First-principles data

## HfTi2(21-31) slab (space group P6/mmm)
r2SCAN meta-GGA results
vacuum work function: 3.4 eV

## ZrTiGe(112) slab (space group P4/nmm)
r2SCAN meta-GGA results
vacuum work function: 3.8 eV

## β1-trinickel silicide(111) slab, NSP calculation
r2SCAN meta-GGA results
vacuum work function: 5.1 eV

## La4YON4(001) slab (space group C2/m)
DFT (PBEsol) results
vacuum work function: 2.5 eV